With G0W0@r²SCAN (with r²SCAN's spin-orbit coupling added), we obtain for CsHg$_2$I$_5$ (space group P2$_1$/m, #11) a computed smallest direct gap from G0W0 with spin-orbit coupling of 2.80 eV and a computed ΔE$_g$ (direct minus fundamental, SOC-corrected G0W0) of 0.00 eV.